DFT results

* zincblende cadmium sulfide (F-43m, No. 216), ε_[001] = -2%, uniaxial: PBEsol wavenumber of the lowest-lying optical phonon at the Brillouin zone centre (negative if imaginary) 229.8 1/cm, orientation-averaged phonon thermal conductivity at 300 K 15.23 W/m·K, phonon thermal conductivity perpendicular to the c-axis at 300 K 15.60 W/m·K, lattice thermal conductivity in the c direction at 300 K 14.50 W/m·K, average lattice thermal conductivity of the isotopically pure crystal at 300 K 16.05 W/m·K [measured: unstrained CdS (P63mc): thermal conductivity 15.9 W/(m K) (287 K); unstrained CdS (greenockite, P63mc): thermal conductivity 14 W/(m K) (in the basal plane); unstrained CdS (wurtzite, P63mc): thermal conductivity 0.2 W/(cm K) (along c)]
* D022 VNi3 (I4/mmm), +1.5% biaxial strain in the (001) plane: AM05 wavenumber of the lowest-lying optical phonon at the Brillouin zone centre (negative if imaginary) 223.8 1/cm
* Ir5Ni (P4/mmm, No. 123), biaxially strained by +1% in the (110) plane: HSE06 wavenumber of the lowest-lying optical phonon at the Brillouin zone centre (negative if imaginary) 75.58 1/cm
* ScAlN2 (P4/nmm), at 1.5 GPa: SOGGA wavenumber of the lowest-lying optical phonon at the Brillouin zone centre (negative if imaginary) 189.5 1/cm
* Cd6Zn2Se5Te3 (P3m1): PET-OMat-S+D3(BJ) (machine-learned potential) wavenumber of the lowest-lying optical phonon at the Brillouin zone centre (negative if imaginary) 15.25 1/cm
* SnTiSiGeO7 (P1), on the lattice of SnHfSiGeO7: PBEsol wavenumber of the lowest-lying optical phonon at the Brillouin zone centre (negative if imaginary) 70.85 1/cm
* Zr2Al (P63/mmc, No. 194), cell parameters taken from Ti2Al: rev-vdW-DF2 wavenumber of the lowest-lying optical phonon at the Brillouin zone centre (negative if imaginary) 108.6 1/cm
* Nb2V3Al (R-3m), +1.2% biaxial strain in the (11-20) plane: HSE06 wavenumber of the lowest-lying optical phonon at the Brillouin zone centre (negative if imaginary) 140.6 1/cm
* BaSbO3 (C2/m, No. 12): r2SCAN wavenumber of the lowest-lying optical phonon at the Brillouin zone centre (negative if imaginary) 18.77 1/cm
* CuSn2GaO4 (C2/m), +2% uniaxial strain along [001]: PBEsol wavenumber of the lowest-lying optical phonon at the Brillouin zone centre (negative if imaginary) 79.61 1/cm
* Be2Cd2HgSe5 (R3m): PBEsol wavenumber of the lowest-lying optical phonon at the Brillouin zone centre (negative if imaginary) 16.39 1/cm
* RhIn2 (Fm-3m, No. 225): LDA wavenumber of the lowest-lying optical phonon at the Brillouin zone centre (negative if imaginary) 147.4 1/cm